Simulation summary

Calculations on Mg2Cd5Se2Te5 (space group No. 160) with r²SCAN yield a hole effective mass mh* harmonically averaged over directions of 0.306 mₑ.

Calculations on Li8SnPbO8 (space group No. 38) with LDA yield a hole effective mass mh* harmonically averaged over directions of 1.443 mₑ.

With HSE06, we obtain for Ir2SbAsS2 (space group No. 4) (+4.5% shear strain between [100] and [010]) (remark: doubtful) a hole effective mass mh* harmonically averaged over directions of 0.408 mₑ.

Calculations on InSbSe3 (space group P3m1) with rVV10 (remark: doubtful) yield a hole effective mass mh* harmonically averaged over directions of 0.457 mₑ.